Simulation summary

We ran GGA-PBEsol on Ni<sub>2</sub>Co<sub>2</sub>Si<sub>3</sub>Ge (space group Pm) (SL with (m, n) = (1, 1)) and found that its electronic density of states near the Fermi level (within about 0.4 eV) is 0.383 states/eV per atom.
We ran BLYP on Zn2AlInP2S2 (space group R3m) (2 + 2 superlattice) and found that its volume per atom is 23.5 Å^3/atom.
When NbHfSi<sub>2</sub>C<sub>4</sub> (space group P3m1) (SL with (m, n) = (1, 1)) is calculated with GGA-PBEsol, the density is 6.205 g/cm3, the average nearest-neighbor distance ⟨d<sub>NN</sub>⟩ is 1.951 angstrom, the cell parameter a is 3.266 angstrom, the cell length c is 10.88 angstrom, the average distance from Hf to its 4 nearest neighbors is 2.120 angstrom and the average distance from Nb to its 4 nearest neighbors is 2.067 angstrom.
When a two-dimensional crystal of GaInSTe (bilayer, one layer rotated by 180°, S at the hollow site) is calculated with r²SCAN+D3(BJ)-ATM (remark: doubtful), the ionization potential (IP) is 4.88 eV.
When a two-dimensional crystal of SnSSe (180°-twisted bilayer, Se-on-S stacking) is calculated with PBE+D3(BJ), the interlayer binding energy of the bilayer is 0.192 J m⁻².
We ran LDA on ordered AlP<sub>0.5</sub>As<sub>0.5</sub> (space group P-4m2) and found that its volume per atom is 21.2 Å^3/atom.
We ran rVV10 on a two-dimensional crystal of CrSe<sub>2</sub> (180°-twisted bilayer, Se-on-Se stacking) and found that its work function φ is 5.72 eV.
We ran PET-OMat-S (machine-learned potential) on WV (space group Pm-3m) (SL with (m, n) = (1, 1)) and found that its volume per atom is 14.7 Å^3/atom.
We ran GGA-PBEsol on ordered PtGe<sub>0.5</sub>Si<sub>0.5</sub> (space group Pmn2<sub>1</sub>) (remark: doubtful: it includes the strain energy of another functional's geometry) and found that its E<sub>form</sub> is -0.60 eV atom⁻¹.
We ran GGA-PBEsol on HfHgO<sub>3</sub> (space group R-3c) and found that its cell parameter a is 5.575 angstrom, its cell length c is 14.42 angstrom, its density is 10.96 g/cm3, its average nearest-neighbor distance ⟨d<sub>NN</sub>⟩ is 2.114 angstrom and its average distance from Hg to its 3 nearest neighbors is 2.213 angstrom.
We ran PBE+D3(BJ) on SbAsS<sub>2</sub>I<sub>2</sub> (space group Pmc2<sub>1</sub>) (SL with (m, n) = (4, 4)) and found that its density is 5.139 g/cm3, its average nearest-neighbor distance ⟨d<sub>NN</sub>⟩ is 2.610 angstrom, its cell parameter a is 3.941 angstrom, its b is 20.10 angstrom, its cell length c is 8.398 angstrom and its average distance from Sb to its 3 nearest neighbors is 2.617 angstrom.
We ran HSE on a two-dimensional crystal of BiSbSeTe<sub>2</sub> (180°-twisted bilayer, Te-on-Sb stacking) (remark: doubtful) and found that its ionization potential (IP) is 5.02 eV.
When a two-dimensional crystal of ZrS<sub>2</sub> (180°-twisted bilayer with S directly above non-interfacial S) is calculated with PBE+D3(BJ), the CBM depth below vacuum is 5.32 eV.
When RuTiLaKO<sub>6</sub> (space group P4/mmm) (SL with (m, n) = (2, 2)) is calculated with MACE-MPA-0 (machine-learned potential), the E<sub>form</sub> is -2.52 eV atom⁻¹.
When a two-dimensional crystal of ZrSeTe (parallel bilayer, Se-on-Se stacking) is calculated with PBE+D3(BJ), the electronic density of states near the Fermi level (within about 0.2 eV) is 0.254 states/eV per atom and the interlayer binding energy of the bilayer is 0.470 J m⁻².
When CoIrNi2Cu4 (space group Pm) (1 + 1 superlattice) is calculated with GGA-PBEsol, the electronic density of states near the Fermi level (within about 0.4 eV) is 0.950 states/eV per atom, the spin polarization around the Fermi energy is -40.61 % and the largest local spin magnetic moment μ<sub>spin</sub> is 1.614 μB.
When ReWNb (space group Cmmm) (SL with (m, n) = (1, 1)) is calculated with r²SCAN, the volume per atom is 16.1 Å^3/atom.
When ZnCdS2 (space group Pmmm) (3 + 3 superlattice) is calculated with r²SCAN, the density is 5.482 g/cm3, the average nearest-neighbor distance ⟨d<sub>NN</sub>⟩ is 2.575 angstrom, the cell parameter a is 3.687 angstrom, the b is 5.312 angstrom, the cell length c is 11.22 angstrom and the average distance from Cd to its 6 nearest neighbors is 2.698 angstrom.
We ran PBE+D3(BJ) on a two-dimensional crystal of GaInSeTe (parallel-stacked bilayer with Se in the hollow position) and found that its interlayer binding energy of the bilayer is 0.297 J m⁻².
We ran PBE+D3(BJ) on a two-dimensional crystal of WSeTe (remark: doubtful) and found that its CBM depth below vacuum is 3.82 eV.
When VCr (space group Pm-3m) (1 + 1 superlattice) is calculated with revPBE, the electronic density of states near the Fermi level (within about 0.4 eV) is 0.884 states/eV per atom, the isotropically averaged Drude plasma energy is 7.481 eV and the ρ<sub>0λ</sub> averaged over transport directions is 5.616 10⁻¹⁶ Ω m².
We ran PET-MAD-S 1.6 (machine-learned potential) on MgZnCd2Te4 (space group P-4m2) (2 + 2 superlattice) and found that its volume per atom is 33.0 Å^3/atom.
When a two-dimensional crystal of Al<sub>2</sub>CuS<sub>4</sub> (bilayer, parallel stacking, S over Cu) is calculated with PBE+D3(BJ), the calculated E<sub>gap</sub> is 0.00 eV.
When VNbSc<sub>2</sub>Si<sub>4</sub> (space group Pm) (SL with (m, n) = (1, 1)) is calculated with GGA-PBE, the density is 4.469 g/cm3, the average nearest-neighbor distance ⟨d<sub>NN</sub>⟩ is 2.517 angstrom, the cell parameter a is 5.124 angstrom, the b is 3.653 angstrom, the cell length c is 6.870 angstrom and the ∠(a, c) of the conventional cell is 90.40 deg.
We ran LDA on a two-dimensional crystal of SnS<sub>2</sub> (bilayer, parallel stacking, S over Sn) and found that its ionization potential (IP) is 6.90 eV.
When a two-dimensional crystal of BiSnSbS<sub>4</sub> (180°-twisted bilayer, S-on-S stacking) is calculated with LDA (remark: doubtful), the CBM depth below vacuum is 5.45 eV.
When zinc-blende AlP (space group F-43m) is calculated with GW (G₀W₀@PBE), the calculated E<sub>gap</sub> is 2.34 eV. As measured, it has a band gap of 2.41 eV (adamantine, 300 K).
When a sheet of Sb2Te3 is calculated with PBE+D3(BJ), the ionization potential (IP) is 4.89 eV.
We ran GGA-PBE on BiLaCa (space group Cmm2) (SL with (m, n) = (2, 2)) and found that its electronic density of states near the Fermi level (within about 0.4 eV) is 0.793 states/eV per atom.
When HfWS2Se2 (space group P3m1) (1 + 1 superlattice) is calculated with LDA, the electronic density of states near the Fermi level (within about 0.4 eV) is 0.224 states/eV per atom.
When a two-dimensional crystal of WS<sub>2</sub> (180°-twisted bilayer, S-on-S stacking) is calculated with PBEsol0, the ionization potential (IP) is 6.29 eV.
We ran PET-MAD-S 1.6 (machine-learned potential) on ZrHfGe2 (space group Pmmm) and found that its volume per atom is 18.7 Å^3/atom.